Calculations on a pair made of a Mg substitutional on B and a C substitutional on N in h-boron nitride with hybrid DFT (HSE06) (remark: C_N–Mg_B(-2) has rearranged away from the named sites) yield a pairing energy for Fermi energy at mid-gap (positive = bound) of 0.43 eV and a pairing energy for Fermi energy at the conduction band edge (positive = bound) of 0.43 eV.

With r2SCAN with HSE06 band edges, we obtain for a N substitutional on P in Ag3Sn2Si3P6 [I-43m] (in the growth that favours it most) an E_f(q = 0, EF = E_VBM) of 1.88 eV.

Calculations on TaBSe [R-3m] with r2SCAN+rVV10 yield a N(EF) with SOC of 0.17 per eV per atom.

Calculations on Ni7PdSi8 (-111) [P-1] (terminated by NiPdSi2 over 2 Ni) with DFT (r2SCAN) yield a change in distance of the outermost Ni atoms from the slab midplane on relaxation of -0.35 Å, a change in distance of the outermost Pd atoms from the slab midplane on relaxation of -0.17 Å and a change in distance of the outermost Si atoms from the slab midplane on relaxation of -0.19 Å.

With hybrid DFT (HSE06), we obtain for a pair made of a Zn substitutional on Ga and a Si substitutional on Ga in gallium monophosphide (remark: shallow levels aren't counted) an only thermodynamically stable charge state of 0 e.

With r2SCAN+rVV10, we obtain for ScP2Se6 [R3] a minimum phosphorus–selenium bond distance d_min of 2.19 Å and a minimum scandium–selenium bond distance d_min of 2.70 Å.

With DFT (r2SCAN), we obtain for a neutral Ca vacancy in K2NiF4-type calcium orthosilicate (Ca-rich) a defect formation energy (no ionic relaxation) of 10.20 eV and a ΔM_tot of 0.0 Bohr magnetons.

With hybrid DFT (HSE06), we obtain for MgAlBO4 (100) [Pnma] (terminated by Mg over 2 O, from the bulk band edges) a valence band maximum below the vacuum level of 6.45 eV.